Simulation summary

an antiparallel bilayer of CdCl2 with its upper layer shifted 1/6 of the cell's long diagonal from AbC CbA stacking, sites lettered from the bottom, anions in capitals, AbC AcB is at 1/3
functional: r2SCAN+rVV10
remark: not checked against measurements
relative stacking energy (AbC AcB set to zero): 39.57 meV per unit cell
interlayer spacing d (between the facing atomic planes): 3.381 Å
electrostatic potential jump from the vacuum below to the vacuum above: -2.9 mV

a bilayer of HfSSe (S-Hf-Se from the bottom) on HfSe2 in AbC BaC stacking, sites lettered from the bottom, anions in capitals, strained to a common lattice
functional: r2SCAN+rVV10
remark: not checked against measurements
relative stacking energy (AbC AcB set to zero): -0.84 meV per unit cell
interlayer spacing d (between the facing atomic planes): 3.151 Å
electrostatic potential jump from the vacuum below to the vacuum above: -90.7 mV
ω_shear (rigid layers): 11.9 cm⁻¹
layer-breathing mode (LBM) frequency for rigid layers: 27.3 cm⁻¹
electron transfer between the layers (positive when the upper layer gains electrons): 0.82 ×10¹² cm⁻²

ZrSSe/SnS2 heterobilayer (ZrSSe on top, ordered S-Zr-Se from the bottom) at the midpoint between the AbC AcB and AbC BaC stackings, sites lettered from the bottom, anions in capitals, strained to a common lattice
functional: optB86b-vdW
remark: not checked against measurements; sensitive to the choice of valence shells
relative stacking energy (AbC AcB set to zero): 7.00 meV per unit cell
interlayer spacing d (between the facing atomic planes): 3.077 Å

an antiparallel bilayer of CdCl2 on HfSe2 in AbC BaC stacking, sites lettered from the bottom, anions in capitals, strained to a common lattice
functional: rev-vdW-DF2
remark: not checked against measurements; sensitive to the choice of valence shells
relative stacking energy (AbC AcB set to zero): 8.11 meV per unit cell
interlayer spacing d (between the facing atomic planes): 3.109 Å

bilayer of BiTeCl (Cl-Bi-Te from the bottom) on BiTeCl (Te-Bi-Cl from the bottom) midway between AbC AcB and AbC BaC stacking, sites lettered from the bottom, anions in capitals
functional: LDA
remark: not checked against measurements
relative stacking energy (AbC AcB set to zero): 24.08 meV per unit cell
interlayer spacing d (between the facing atomic planes): 2.743 Å

a bilayer of SnSSe (Se-Sn-S from the bottom) on PtSe2 in AbC BaC stacking, sites lettered from the bottom, anions in capitals, strained to a common lattice
functional: LDA
remark: not checked against measurements
relative stacking energy (AbC AcB set to zero): -1.34 meV per unit cell
interlayer spacing d (between the facing atomic planes): 2.864 Å
electrostatic potential jump from the vacuum below to the vacuum above: -299.7 mV
ω_shear (rigid layers): 15.8 cm⁻¹
layer-breathing mode (LBM) frequency for rigid layers: 30.3 cm⁻¹

bilayer of ZrSSe (S-Zr-Se from the bottom) on ZrS2 in AbC BaC stacking, sites lettered from the bottom, anions in capitals, strained to a common lattice
functional: LDA
remark: not checked against measurements
relative stacking energy (AbC AcB set to zero): -1.88 meV per unit cell
interlayer spacing d (between the facing atomic planes): 2.854 Å
electrostatic potential jump from the vacuum below to the vacuum above: -88.7 mV
ω_shear (rigid layers): 15.0 cm⁻¹
layer-breathing mode (LBM) frequency for rigid layers: 39.6 cm⁻¹